Computed values

| crystal | case | theory | remark | highest overall climb for the wall to pass the defect (easier direction) [eV] | highest overall climb for the wall to pass the defect (harder direction) [eV] |
|---|---|---|---|---|---|
| a vacancy of Al at the 180° domain wall on (21-30) in wurtzite AlN | an IDB* with a kink every 2½ cells, whose step moves those kinks, charge -3, one defect per 123 Å² of wall | LDA on r2SCAN+rVV10 geometries | not checked against measurements; uncorrected for its images' field, which can attract the wall | 2.242 | 2.284 |
| Sc in place of Al paired with a vacancy of N at the 180° domain wall on (21-30) in wurtzite AlN | an IDB* with a kink every 2½ cells, whose step moves those kinks, charge +1, defect at (0.333, 0.667, 0) and (-0.333, 0.333, 0) of the non-polar parent's cell, one defect per 123 Å² of wall | r2SCAN+rVV10 | not checked against measurements; uncorrected for its images' field, which can attract the wall | 1.878 | 1.935 |